Simulation summary

compound & space group & case & method & remark & result \\
\hline
gaseous GeCl3(OCH2CF3) & - & name: trichloro(2,2,2-trifluoroethoxy)germane & G0W0@ωB97X-D3(BJ)//ωB97X-D3(BJ) & - & binding energy of occupied level 13 (counted from the highest, with levels of like energy grouped) 15.8 eV; binding energy of occupied level 14 (counted from the highest, with levels of like energy grouped) 16.9 eV; binding energy of occupied level 15 (counted from the highest, with levels of like energy grouped) 17.0 eV; binding energy of occupied level 16 (counted from the highest, with levels of like energy grouped) 17.3 eV; binding energy of occupied level 17 (counted from the highest, with levels of like energy grouped) 18.7 eV; binding energy of occupied level 18 (counted from the highest, with levels of like energy grouped) 19.9 eV \\
Ta$_4$N$_5$ & I4/m, #87 & V_N–C complex, most stable of the nonequivalent N vacancy sites, C neighboring 5 Ta & r2SCAN+rVV10 on rescaled r2SCAN geometries & not checked against measurements & binding energy of interstitial C to the vacancy (positive if they attract, without zero-point energy) 4.57 eV; binding energy of interstitial C to the vacancy (positive if they attract, with zero-point energy from r2SCAN) 4.59 eV \\
hydroxylated wurtzite ZnO(0001) (5.6 bridging OH/nm²) & - & surface Zn atom (bonded to 4 O; 1.3 Å below the adsorbate-free surface's top heavy atom; one of 2 alike) beside the adsorbed product of the step O-H* + Ti(OiPr)4 → O-Ti(OiPr)3* + iPrOH, adsorbate coverage of 0.92 per nm² & PBEsol ΔSCF on r2SCAN+rVV10 geometries & its lab check passed, but had no case like this; the slab has an unscreened polarization field; the slab's own field lowers the top's lines by roughly 0.2 eV against the substrate's; its calibration, in a metal, may not carry over; the product may have lower forms & core-level Zn 2p3/2 binding energy (from the vacuum level of the adsorbate-free surface, calibrated to one measured line) 1024.56 eV \\
amorphous In-Ga-Zn-O (In:Ga:Zn = 3:2:1) & - & O atom (neighbours Ga at 1.83 Å (which has 4 O), Zn at 1.94 Å (4 O), In at 2.35 Å (6 O), In at 2.50 Å (6 O); 2.53 Å from the defect) at an O vacancy (charge +2; the missing O was bonded to 2 In and 1 Ga; nearest metals Ga at 2.3 Å, In at 2.5 Å, In at 2.6 Å, Zn at 2.9 Å and In at 3.1 Å) & HSE06 ΔSCF on r2SCAN geometries & not checked against measurements; a learned potential made the glass; without the cell's charged background, about 0.2 eV higher per unit of positive charge & core-level O 1s binding-energy shift (relative to its element's mean in the defect-free film) 0.34 eV \\
cleavage of adsorbed SiIOCH(CH$_3$)$_2$ into adsorbed SiOCH(CH$_3$)$_2$ and one I adatom on the Si-terminated (021) face of TiSi$_2$ in the C49 structure (lattice constants ordered a < c < b) & - & - & harmonic transition-state theory on optB88-vdW//rev-vdW-DF2 & the same calculation in rev-vdW-DF2 missed its lab check on barriers; the surface itself rearranges; no saddle, as the path falls straight to the products & log10 of the forward rate constant in s⁻¹ (200 °C) 11.9; log10 of the forward rate constant in s⁻¹ (300 °C) 12.0; log10 of the forward rate constant in s⁻¹ (400 °C) 12.1; log10 of the backward rate constant in s⁻¹ (300 °C, per site at unit coverages) 6.3 \\
N diffusion along the Σ13 (320)[001] symmetric tilt grain boundary in fcc Cu & - & - & DFT (r2SCAN) & this method missed its lab check & energy of the substitutional N above the most stable state of N there 0.46 eV; energy of the interstitial N above the most stable state of N there 0.00 eV \\
monoclinic hafnium oxide & - & pair made of tantalum on the hafnium site and aluminum on the hafnium site, charge -1, spin 1/2, about C1 symmetry, nucleus: Ta with 7 O at 2.02 to 2.23 Å, part of the defect and with the most spin & DD-PBE0 on HSE06 geometries & transition-metal guests' couplings missed their lab check; much of the isotropic part may be the PAW potential's error; the PAW potential made test molecules' isotropic parts too large; the orbital term is left out, and may be large; the isotropic part lacks core polarization & isotropic ¹⁸¹Ta hyperfine coupling a -515 MHz \\
zincblende Si$_{0.5}$Ge$_{0.5}$ & - & pair made of a fluorine interstitial and phosphorus on the silicon site, an ordered alloy, charge 0, Cs symmetry, local vibrational mode: the highest of 7, mostly of atoms other than the defect's F and P & DFT (r2SCAN) & - & share of the mode's kinetic energy (on a Si 1.83 Å from the defect's F) 0.58; share of the mode's kinetic energy (on a nearby Ge, the higher in share of 2 such) 0.06; share of the mode's kinetic energy (on a nearby Ge, the lower in share of 2 such) 0.06 \\
monoclinic HfO2(010) between TiN(001) electrodes & - & O atom (bonded to 1 Al at 1.84 Å and 2 Hf at 2.07 to 2.19 Å; bonded to the added Al; 2.2 Å into the monoclinic HfO2(010) from the electrode's outer plane) at Al on Ti's site (0.4 Å outside the electrode's outer plane) in a stack & LAK ΔSCF on r2SCAN geometries & atoms' shifts narrowly missed their lab check; one small model of the interface; the stack has a lower, rebuilt form; the shift's zero is unsure by a few tenths of an eV & core-level O 1s binding-energy shift (relative to the mean line 3 to 5.5 Å from the metal in the monoclinic HfO2(010) without the defect) -0.62 eV \\
niobium disilicide & P6$_2$22, #180 & Sb impurity, chemical-potential range limited by precipitation of the pure elements or by vacancies forming spontaneously, without other compounds as competing phases & PBEsol on r2SCAN geometries & the same calculation in r2SCAN missed its lab check & equilibrium activation energy of diffusion by Si vacancies, from its most stable site (Nb-rich) 2.34 eV; equilibrium activation energy of diffusion by Si vacancies, from its most stable site (Si-rich) 3.33 eV \\
gas-phase ligand exchange W((CH3)3CN)2(N(CH3)2)2 + Si2H6 → WH((CH3)3CN)2(N(CH3)2) + CH3N(CH3)SiH2SiH3 & - & - & PW6B95-D3(BJ)//ωB97X-D3(BJ) & not checked against measurements & activation enthalpy at 298 K (from separated reactants, singlet path) 27.4 kJ/mol \\
second intermediate in the aqueous oxidation of the Si-H bond of SiH(GeH3)(OH)-H (a cluster model of SiGe) by peracetic acid & - & 3 further explicit waters, etchant at 1 mol/L, multistep oxidation; at this point: adduct & B3LYP-D4/C-PCM & - & Si-H distance (bond to the leaving group) 1.478 Å \\